Calculated properties

| Formula | System | Method | MLIP migration barrier of interstitial He along the lowest-energy path [eV] |
|---|---|---|---|
| dmitryivanovite (CaAl2O4) | ion: He, by: interstitial, directions: 1 | a learned potential (on structures that it relaxed and DFT didn't) | 0.65 |